C2 Ca1 Co1 Os1 (space group No. 119) | DFT-r2SCAN | bulk elastic modulus: 131 GPa
Cr1 N3 Nb3 (space group No. 71) | SevenNet-l3i5 (machine-learned potential) | bulk elastic modulus: 254 GPa